The Nb 3d level in Nb3B4 in Immm (reference: niobium, in space group 229) was studied in r2SCAN, where its electron binding energy with the Fermi level taken as zero equals 203.45 eV, its binding energy shift ΔE_B equals 1.15 eV, its initial-state contribution to the binding energy shift equals 1.03 eV and its final-state relaxation component of ΔBE equals 0.12 eV. The O 1s core level of Y2Ir2O7 in Fd-3m (reference: IrO2, in space group 136) was studied in r2SCAN, where its electron binding energy with the Fermi level taken as zero equals 529.32 eV, its binding energy shift ΔE_B equals -0.68 eV, its initial-state contribution to the binding energy shift equals -1.18 eV and its final-state relaxation component of ΔBE equals 0.50 eV.